r²SCAN gives Y$_{3}$IrAl$_{3}$SnSi (P-6, #174) an unscreened Drude plasma frequency ħω_p of 2.88 eV, a smallest principal Drude plasma energy ħω_p of 2.73 eV, an energy of the lowest plasmon mode of 15.09 eV, a solar absorptance α$_{s}$ (opaque) of 52 %, a luminous transmittance of a 10 nm thick film of 22 % and a bandwidth of hyperbolic dispersion of 0.00 eV. r²SCAN predicts that PdAg2F (P-6m2) has an unscreened Drude plasma frequency ħω_p of 4.20 eV, a smallest principal Drude plasma energy ħω_p of 1.82 eV, a solar absorptance α$_{s}$ (opaque) of 52 %, a luminous transmittance of a 10 nm thick film of 47 %, a bandwidth of hyperbolic dispersion of 0.59 eV and an average interband contribution to Im(ε) in the 800–2500 nm range of 8.3. r²SCAN gives SnSbO4 (I41md) an unscreened Drude plasma frequency ħω_p of 1.85 eV, a smallest principal Drude plasma energy ħω_p of 1.09 eV, an energy of the lowest plasmon mode of 1.65 eV, a spectral width of the transmission window above the plasmon of 0.25 eV, a solar absorptance α$_{s}$ (opaque) of 71 % and a luminous transmittance of a 10 nm thick film of 73 %. r²SCAN gives TiTaNiAu (P4mm, #99) an unscreened Drude plasma frequency ħω_p of 4.30 eV, a smallest principal Drude plasma energy ħω_p of 3.24 eV, an energy of the lowest plasmon mode of 13.35 eV, a solar absorptance α$_{s}$ (opaque) of 43 %, a luminous transmittance of a 10 nm thick film of 15 % and a bandwidth of hyperbolic dispersion of 0.02 eV.